Q: What does r²SCAN give for the Ru_Cu-B_i pair in cubic Cu [Fm-3m, no. 225] (1.91 Å pair in a 108-site cell, 4 host atoms common to both first shells, B–Cu coordination number 5) (remark: not checked against measurements; the lone B has another site of nearly the same energy)?
A: The Eb (positive if bound) is 0.862 eV.